Formula  Case  Theory  Remark  Result
free-standing Hf0.5Zr0.5O2 slab (parent phase: monoclinic P21/c, orientation: (011), cation layers: 6)  Hf and Zr ordered on alternating planes, unpassivated  PBEsol on r2SCAN+rVV10 geometries  not checked against measurements  surface energy γ (mean of both faces) 1.55 J m-2; ΔE_tot w.r.t. the bulk P21/c phase 607.6 meV per cation; absolute vacuum-level difference between the two surfaces 0.00 eV
a free-standing (001) film of 6 cation layers cut from antipolar orthorhombic (Pbca) HfO2  indexed on a 10.0 × 5.2 × 5.0 Å cell, at -1.5% biaxial strain, bare  r2SCAN+rVV10  not checked against measurements  surface energy γ (mean of both faces, relative to the equally strained crystal) 2.26 J m-2; energy with respect to strain-free monoclinic bulk (P21/c) 643.2 meV per cation; bulk energy difference ΔE (equally strained parent crystal minus unstrained monoclinic P21/c) 48.8 meV per cation; absolute vacuum-level difference between the two surfaces 0.00 eV
a free-standing (111) film of 3 cation layers cut from polar orthorhombic (Pca21) ZrO2  polar axis c, with 4 H2O taken up on each face and 1 × (H⁺ taken off on the positive face and H⁺ added on the negative face) per 46 Å² cell  r2SCAN on r2SCAN+rVV10 geometries  not checked against measurements  surface energy γ (mean of both faces, relative to the crystal and free H2O at 0 K) -0.33 J m-2; energy with respect to the bulk monoclinic (P21/c) phase and isolated H2O at 0 K -105.6 meV per cation; energy of the parent bulk crystal relative to the bulk monoclinic (P21/c) phase 50.0 meV per cation; H2O uptake energy per cell with respect to the clean slab (negative values favor uptake) -9.249 eV
a free-standing (100) film of 8 cation layers cut from brookite (Pbca) TiO2  indexed on a 9.2 × 5.4 × 5.1 Å cell, bare  PBEsol on r2SCAN+rVV10 geometries  not checked against measurements  surface energy γ (mean of both faces) 1.01 J m-2; absolute vacuum-level difference between the two surfaces 0.02 eV